Calculated properties

crystal, space group, case, functional, remark, result
SrInAlGe2, P3m1, "Tl substituting for Al, 1 in 9", DFT-r2SCAN, -, lattice constant a 4.390 Å; unit-cell edge length c 7.572 Å; mean dopant–neighbour distance over the 4 closest atoms 2.876 Å; volume change per atom 0.991 %
Bi₂In₂Sb₂Te₉, "Cm, No. 8", -, r²SCAN+D3(BJ), -, lattice constant a 20.85 Å; b 4.306 Å; unit-cell edge length c 14.22 Å; theoretical density 6.827 g/cm^3; avg. NN distance rNN 2.989 Å; angle between the a and c axes of the conventional cell 129.0 degrees
Ag₂AlF₅, "Immm, No. 71", -, DFT-HSE06, -, lattice constant a 3.688 Å; b 5.698 Å; unit-cell edge length c 10.40 Å; theoretical density 5.130 g/cm^3; avg. NN distance rNN 1.969 Å; min. internuclear distance 1.798 Å
Be₂Ge₂PAs₃, "C2, No. 5", -, DFT-r2SCAN, -, lattice constant a 11.97 Å; b 5.355 Å; unit-cell edge length c 5.348 Å
Mg₃Ti₅BiO₁₅, "P1, No. 1", far pair, DFT-HSE06, -, lattice constant a 7.091 Å; b 9.262 Å; unit-cell edge length c 9.348 Å; shortest Bi···Bi pair distance d_min 4.382 Å
La₂PdSi₃, "P6/mmm, No. 191", -, DFT-r2SCAN, -, lattice constant a 8.319 Å; unit-cell edge length c 4.411 Å
CsCl-type VRu, -, "germanium atom occupying a vanadium lattice site (Ge_V), 1 in 16", DFT-r2SCAN, doubtful, lattice constant a 2.995 Å; mean dopant–neighbour distance over the 8 closest atoms 2.564 Å; volume change per atom 0.862 %
W₂Mo₄RuIr, "Pmmm, No. 47", -, DFT-r2SCAN, -, lattice constant a 4.950 Å; b 4.951 Å; unit-cell edge length c 5.010 Å; theoretical density 14.13 g/cm^3; avg. NN distance rNN 2.544 Å; mean nearest-neighbour (NN) distance of tungsten for a coordination number of 14 2.886 Å
LaYRh₂Ge₄, "C2/m, No. 12", "lead atom occupying a germanium lattice site (Pb_Ge) (site 2 of 3), 1 in 16", DFT-r2SCAN, doubtful: a label or description may not fit the structure that was computed, lattice constant a 16.79 Å
PtTe, "R3̄m, No. 166", "iridium atom occupying a platinum lattice site (Ir_Pt), 1 in 14", r²SCAN+rVV10, -, lattice constant a 3.958 Å; unit-cell edge length c 20.25 Å; mean dopant–neighbour distance over the 6 closest atoms 2.643 Å; volume change per atom -0.180 %
Bi3Se4, R-3m, "Al substituting for Bi (site 2 of 2), 1 in 12", r²SCAN+D3(BJ), -, lattice constant a 4.239 Å; unit-cell edge length c 38.16 Å; mean dopant–neighbour distance over the 6 closest atoms 2.713 Å; volume change per atom -2.772 %
K₂TaNbO₆, "Cm, No. 8", "zirconium atom occupying a niobium lattice site (Zr_Nb), 1 in 4", DFT-r2SCAN, -, lattice constant a 5.688 Å; b 5.686 Å; unit-cell edge length c 8.058 Å; mean dopant–neighbour distance over the 6 closest atoms 2.091 Å; volume change per atom 1.390 %
HfFe₅, "F4̄3m, No. 216", -, DFT-r2SCAN, -, lattice constant a 6.839 Å
RbKFe₂Se₄, "C2, No. 5", "nickel atom occupying an iron lattice site (Ni_Fe) (site 2 of 2), 1 in 8", DFT-HSE06, -, lattice constant a 7.560 Å; b 12.07 Å; unit-cell edge length c 5.806 Å; mean dopant–neighbour distance over the 4 closest atoms 2.334 Å; volume change per atom -0.613 %
Rb₂Na₂ThO₄, "C2/m, No. 12", "calcium atom occupying a sodium lattice site (Ca_Na), 1 in 6", DFT-r2SCAN, -, lattice constant a 13.35 Å; b 3.744 Å; unit-cell edge length c 9.192 Å; mean dopant–neighbour distance over the 4 closest atoms 2.266 Å; volume change per atom 3.239 %
ordered HgS₀.₄Te₀.₆, "I4̄m2, No. 119", "iodine atom occupying a sulfur lattice site (I_S), 1 in 10", DFT-r2SCAN, -, lattice constant a 4.519 Å; unit-cell edge length c 31.55 Å; mean dopant–neighbour distance over the 4 closest atoms 3.215 Å; volume change per atom 2.223 %
Ta₃Sn, "Pm3̄n, No. 223", "lithium atom occupying a tin lattice site (Li_Sn), 1 in 8", DFT-r2SCAN, -, lattice constant a 5.280 Å; mean dopant–neighbour distance over the 12 closest atoms 2.906 Å; volume change per atom -0.772 %
IrGe₄, "P3₁21, No. 152", "gold atom occupying an iridium lattice site (Au_Ir), 1 in 6", DFT-r2SCAN, -, lattice constant a 6.254 Å; unit-cell edge length c 7.850 Å; mean dopant–neighbour distance over the 8 closest atoms 2.686 Å; volume change per atom 1.208 %
Ti₃Si₂, "P4/mbm, No. 127", "tungsten atom occupying a titanium lattice site (W_Ti) (4-fold site), 1 in 18", DFT-r2SCAN, -, lattice constant a 6.646 Å; unit-cell edge length c 3.401 Å; mean dopant–neighbour distance over the 4 closest atoms 2.626 Å; volume change per atom -0.697 %
L12 TiPd₃, -, "platinum atom occupying a palladium lattice site (Pt_Pd), 8.33% Pt", DFT-r2SCAN, -, lattice constant a 3.895 Å; mean dopant–neighbour distance over the 12 closest atoms 2.753 Å; volume change per atom 0.183 %
K₂NaAg₃C₆N₆, "P3̄1m, No. 162", "boron atom occupying a carbon lattice site (B_C), 1 in 12", DFT-HSE06, -, lattice constant a 7.205 Å; unit-cell edge length c 8.521 Å; average distance from the dopant site to its nearest neighbor 1.270 Å; volume change per atom -1.008 %
TiRu3O8, P2/m, -, DFT-r2SCAN, -, lattice constant a 4.533 Å; b 3.068 Å; unit-cell edge length c 9.014 Å
In₂Al₆As₃Sb₅, "R3m, No. 160", "silicon atom occupying an antimony lattice site (Si_Sb) (site 5 of 5), 1 in 15", DFT-r2SCAN, -, lattice constant a 4.282 Å; unit-cell edge length c 84.58 Å; mean dopant–neighbour distance over the 4 closest atoms 2.451 Å; volume change per atom -1.090 %
In₃Ga₃S₂Se₄, "P3m1, No. 156", "chlorine atom occupying a selenium lattice site (Cl_Se) (site 1 of 4), 1 in 12", r²SCAN+D3(BJ), -, lattice constant a 3.815 Å; unit-cell edge length c 24.55 Å; mean dopant–neighbour distance over the 3 closest atoms 2.686 Å; volume change per atom -0.382 %